Mn22RuB6 (Cm, No. 8) by r²SCAN => ΔH_f -0.16 eV/atom
NiPdAu (Cmcm, No. 63) by r²SCAN => ΔH_f -0.01 eV/atom
NiRhSe4 (P2/m, No. 10) by r²SCAN => ΔH_f -0.38 eV/atom
LaYNiS5 (C2/m, No. 12) by r²SCAN+rVV10 => ΔH_f -1.66 eV/atom
SrVO3F (P-62c) by r²SCAN+rVV10 => ΔH_f -3.21 eV/atom
La2Mg3N4 (P21/m) by r²SCAN => ΔH_f -1.09 eV/atom
Hf6MnCo9Si2 (P-3m1, No. 164) by r²SCAN => ΔH_f -0.43 eV/atom
ZnAl2Se4 (P3m1, No. 156) by r²SCAN => ΔH_f -0.88 eV/atom
Ga2O (P-1) by r²SCAN => ΔH_f -1.13 eV/atom [observed: Ga2O (phase not stated): formation enthalpy = -85 kcal/mol (298 K)]
CaNF (C2/m, No. 12) by r²SCAN => ΔH_f -2.35 eV/atom
ScAu2Al2 (C2/m, No. 12), treated as non-magnetic by r²SCAN => ΔH_f -0.66 eV/atom
KGaO2 (R3) by r²SCAN => ΔH_f -1.97 eV/atom
Au2InSn2Si3 (P-3m1) by r²SCAN => ΔH_f -0.05 eV/atom
CaBi(PO4)Cl2 (P-1, No. 2) by r²SCAN+rVV10 => ΔH_f -2.35 eV/atom
TlFeO2 (R-3c) by r²SCAN+U => ΔH_f -1.35 eV/atom
LaTiAs2 (P2/m, No. 10) by r²SCAN+rVV10 => ΔH_f -1.34 eV/atom